Task: estimate the r²SCAN result for scandium oxysulfide (Sc2O2S) (space group P63/mmc).
Answer: bulk modulus 151 GPa

Q: What does anisotropic Eliashberg theory in r2SCAN give for intermetallic PdAu4Be5 (space group P4/mmm)?
A: The Tc within anisotropic Migdal-Eliashberg theory at the r2SCAN level is 3.1 K.

Q: What does r2SCAN+U give for ScMo3O8H (space group P63mc)?
A: The modulus of rigidity (G) is 72 GPa and the tensile modulus is 186 GPa.

Task: estimate the HSE result for copper magnesium vanadium oxide (CuMg4V3O12) (space group I-42d).
Answer: theoretical direct band gap 2.88 eV, D_calc 3.76 g/cm³ and signed distance to the hull of all other phases (positive above) 28 meV per atom

Task: estimate the HSE result for CaSnC2O6 (space group P1).
Answer: enthalpy of formation -1.81 eV atom⁻¹

Task: estimate the r2SCAN+rVV10 result for K5O2Br3 (space group Pcca).
Answer: theoretical Eg 2.24 eV

Task: estimate the r2SCAN+U result for AgCuO2 (space group C2/m).
Answer: modulus of rigidity (G) 19 GPa and tensile modulus 51 GPa

Task: estimate the r²SCAN result for manganese cobalt arsenide (MnCoAs) (space group F-43m).
Answer: volume 14.2 Å^3/atom

Task: estimate the HSE result for Ba2GeSb4S10 (space group P42/mbc).
Answer: HSE06 minimum same-k energy spacing from the lowest conduction band to the next near the conduction band minimum (up to 5 eV) 0.33 eV

Q: What does r2SCAN+rVV10 give for GeSeS (space group I212121)?
A: The D_calc is 4.04 g/cm³, the signed distance to the hull of all other phases (positive above) is 4 meV per atom and the crystal binding energy relative to isolated atoms is 3.63 eV atom⁻¹.
Measurements on GeSeS (α) find a density of 4 g/cm³.

Task: estimate the AMSET (r2SCAN's bands fitted to HSE06's, without spin-orbit coupling) result for TiO2-II (space group Pbcn) (temperature: 300, bands: hse06, carriers: holes, doping: 19).
Answer: AMSET-calculated hole mobility μh at 300 K 51 cm²/(V s), second-best-axis μp at 300 K computed with AMSET 16 cm²/(V s), Fröhlich scattering fraction for holes in the impurity-free crystal at 300 K 92 %, 1/τ_POP (holes, pure crystal, 300 K) 24.1 per ps, μh (p = 10¹⁹ cm⁻³, 300 K, AMSET) 49 cm²/(V s) and hole conductivity σp from AMSET (10¹⁹ holes/cm³, 300 K) 78 S/cm

Task: estimate the r²SCAN result for strontium lutetium sulfide (Sr2LuS3) (space group P-3m1).
Answer: volume 24.2 Å^3/atom